Calculated properties

Compound  Space group  Functional  Result
hexagonal Nb5Ge3  -  DFT (r2SCAN)  ωp 2.16 eV; RMS Fermi velocity 2.46 ×10⁵ m/s; ρ0λ product 28.4 ×10⁻¹⁶ Ω m²; minimum plasma energy ħω_p 1.89 eV; plasma frequency along the direction where it is highest 2.61 eV; ρλ product along the best axis 21.3 ×10⁻¹⁶ Ω m²
tetragonal LaNiPdSb2  P4/nmm, no. 129  DFT (r2SCAN)  ωp 3.46 eV; RMS Fermi velocity 4.80 ×10⁵ m/s; ρ0λ product 21.7 ×10⁻¹⁶ Ω m²; minimum plasma energy ħω_p 2.58 eV; plasma frequency along the direction where it is highest 3.82 eV; ρλ product along the best axis 17.8 ×10⁻¹⁶ Ω m²
double perovskite BaYMn2O6  C2/m, no. 12  r2SCAN+U  ωp 3.07 eV; RMS Fermi velocity 5.77 ×10⁵ m/s; ρ0λ product 31.5 ×10⁻¹⁶ Ω m²; minimum plasma energy ħω_p 2.78 eV; plasma frequency along the direction where it is highest 3.40 eV; ρλ product along the best axis 29.1 ×10⁻¹⁶ Ω m²
monoclinic YCuGe3  P2/m, no. 10  DFT (r2SCAN)  ωp 3.18 eV; RMS Fermi velocity 6.25 ×10⁵ m/s; ρ0λ product 32.6 ×10⁻¹⁶ Ω m²; minimum plasma energy ħω_p 2.07 eV; plasma frequency along the direction where it is highest 3.71 eV; ρλ product along the best axis 26.2 ×10⁻¹⁶ Ω m²
cubic CaIr4As12  Im-3, no. 204  DFT (r2SCAN)  ωp 1.78 eV; RMS Fermi velocity 2.79 ×10⁵ m/s; ρ0λ product 48.7 ×10⁻¹⁶ Ω m²
tetragonal RbBaAg2Te4  I4mm, no. 107  r2SCAN+rVV10  ωp 4.42 eV; RMS Fermi velocity 9.94 ×10⁵ m/s; ρ0λ product 33.3 ×10⁻¹⁶ Ω m²; minimum plasma energy ħω_p 0.09 eV; plasma frequency along the direction where it is highest 5.42 eV; ρλ product along the best axis 22.2 ×10⁻¹⁶ Ω m²
cubic Mn  Im-3m, no. 229  DFT (r2SCAN)  ωp 5.94 eV; RMS Fermi velocity 5.35 ×10⁵ m/s; ρ0λ product 7.67 ×10⁻¹⁶ Ω m²
monoclinic Zr2Nb4C3P3  C2/c, no. 15  DFT (r2SCAN)  ωp 3.40 eV; RMS Fermi velocity 5.01 ×10⁵ m/s; ρ0λ product 22.1 ×10⁻¹⁶ Ω m²; minimum plasma energy ħω_p 3.16 eV; plasma frequency along the direction where it is highest 3.51 eV; ρλ product along the best axis 20.4 ×10⁻¹⁶ Ω m²
HfZnGa  Imma  DFT (r2SCAN)  ωp 3.11 eV; RMS Fermi velocity 3.53 ×10⁵ m/s; ρ0λ product 19.7 ×10⁻¹⁶ Ω m²; minimum plasma energy ħω_p 3.07 eV; plasma frequency along the direction where it is highest 3.16 eV; ρλ product along the best axis 18.6 ×10⁻¹⁶ Ω m²
orthorhombic TaRu3P2  Pmc21, no. 26  DFT (r2SCAN)  ωp 1.94 eV; RMS Fermi velocity 1.97 ×10⁵ m/s; ρ0λ product 27.6 ×10⁻¹⁶ Ω m²; minimum plasma energy ħω_p 1.18 eV; plasma frequency along the direction where it is highest 2.46 eV; ρλ product along the best axis 18.6 ×10⁻¹⁶ Ω m²
Y3ZnN  Cmcm  DFT (r2SCAN)  ωp 2.37 eV; RMS Fermi velocity 3.20 ×10⁵ m/s; ρ0λ product 31.4 ×10⁻¹⁶ Ω m²; minimum plasma energy ħω_p 1.41 eV; plasma frequency along the direction where it is highest 3.46 eV; ρλ product along the best axis 16.7 ×10⁻¹⁶ Ω m²
Sr2NiPtZn6  Fm-3m  DFT (r2SCAN)  ωp 3.60 eV; RMS Fermi velocity 5.86 ×10⁵ m/s; ρ0λ product 24.2 ×10⁻¹⁶ Ω m²
Ag2Zn3Al  C2/c  DFT (r2SCAN)  ωp 7.12 eV; RMS Fermi velocity 11.0 ×10⁵ m/s; ρ0λ product 11.3 ×10⁻¹⁶ Ω m²; minimum plasma energy ħω_p 6.66 eV; plasma frequency along the direction where it is highest 7.80 eV; ρλ product along the best axis 9.41 ×10⁻¹⁶ Ω m²
orthorhombic Pt6Cu5Ga  Immm, no. 71  DFT (r2SCAN)  ωp 6.07 eV; RMS Fermi velocity 6.89 ×10⁵ m/s; ρ0λ product 9.80 ×10⁻¹⁶ Ω m²; minimum plasma energy ħω_p 5.80 eV; plasma frequency along the direction where it is highest 6.27 eV; ρλ product along the best axis 9.15 ×10⁻¹⁶ Ω m²
K2TlCeSe4  P2/m  r2SCAN+rVV10  ωp 1.39 eV; RMS Fermi velocity 1.43 ×10⁵ m/s; ρ0λ product 73.5 ×10⁻¹⁶ Ω m²; minimum plasma energy ħω_p 0.57 eV; plasma frequency along the direction where it is highest 1.76 eV; ρλ product along the best axis 50.0 ×10⁻¹⁶ Ω m²
tetragonal MgRu2Sn  P4/mmm, no. 123  DFT (r2SCAN)  ωp 5.99 eV; RMS Fermi velocity 4.82 ×10⁵ m/s; ρ0λ product 7.65 ×10⁻¹⁶ Ω m²; minimum plasma energy ħω_p 5.97 eV; plasma frequency along the direction where it is highest 6.05 eV; ρλ product along the best axis 7.51 ×10⁻¹⁶ Ω m²
TaMnRuIr  F-43m  DFT (r2SCAN)  ωp 3.03 eV; RMS Fermi velocity 6.61 ×10⁵ m/s; ρ0λ product 37.1 ×10⁻¹⁶ Ω m²; degree of transport spin polarisation 7 %
monoclinic Co2PdSe4  C2/m, no. 12  DFT (r2SCAN)  ωp 3.26 eV; RMS Fermi velocity 3.74 ×10⁵ m/s; ρ0λ product 18.9 ×10⁻¹⁶ Ω m²; minimum plasma energy ħω_p 2.28 eV; plasma frequency along the direction where it is highest 3.78 eV; ρλ product along the best axis 15.0 ×10⁻¹⁶ Ω m²
orthorhombic Mg2Pd5Au  Pbam, no. 55  DFT (r2SCAN)  ωp 4.95 eV; RMS Fermi velocity 4.44 ×10⁵ m/s; ρ0λ product 11.0 ×10⁻¹⁶ Ω m²; minimum plasma energy ħω_p 4.88 eV; plasma frequency along the direction where it is highest 5.06 eV; ρλ product along the best axis 10.2 ×10⁻¹⁶ Ω m²
tetragonal BaIn3Ge  I4mm, no. 107  DFT (r2SCAN)  ωp 4.12 eV; RMS Fermi velocity 8.99 ×10⁵ m/s; ρ0λ product 28.5 ×10⁻¹⁶ Ω m²; minimum plasma energy ħω_p 1.75 eV; plasma frequency along the direction where it is highest 4.89 eV; ρλ product along the best axis 21.0 ×10⁻¹⁶ Ω m²
monoclinic Hf6C5  C2/m, no. 12  DFT (r2SCAN)  ωp 3.74 eV; RMS Fermi velocity 5.88 ×10⁵ m/s; ρ0λ product 21.5 ×10⁻¹⁶ Ω m²; minimum plasma energy ħω_p 3.15 eV; plasma frequency along the direction where it is highest 4.18 eV; ρλ product along the best axis 17.5 ×10⁻¹⁶ Ω m²
rhombohedral Y2FeRu3  R-3m, no. 166  DFT (r2SCAN)  ωp 3.65 eV; RMS Fermi velocity 3.46 ×10⁵ m/s; ρ0λ product 14.9 ×10⁻¹⁶ Ω m²; minimum plasma energy ħω_p 3.02 eV; plasma frequency along the direction where it is highest 3.93 eV; ρλ product along the best axis 13.4 ×10⁻¹⁶ Ω m²
Tl4Sn5Sb8Se24  C2/m  r2SCAN+rVV10  ωp 0.52 eV; RMS Fermi velocity 1.85 ×10⁵ m/s; ρ0λ product 369 ×10⁻¹⁶ Ω m²; minimum plasma energy ħω_p 0.25 eV; plasma frequency along the direction where it is highest 0.73 eV; ρλ product along the best axis 207 ×10⁻¹⁶ Ω m²
rhombohedral LaCo2Ga  R-3m, no. 166  DFT (r2SCAN)  ωp 3.37 eV; RMS Fermi velocity 4.48 ×10⁵ m/s; ρ0λ product 21.0 ×10⁻¹⁶ Ω m²; minimum plasma energy ħω_p 2.74 eV; plasma frequency along the direction where it is highest 3.64 eV; ρλ product along the best axis 18.9 ×10⁻¹⁶ Ω m²